DFT results

Ni-decorated Σ11 (113)[1-10] STGB of FCC Rh, substitutional solute on the Rh site, 8.35 atoms nm⁻² by DFT-r2SCAN (remark: the functionals differ on the solute's moment) => m_Ni, magnetic moment of the Ni solute 0.88 Bohr magnetons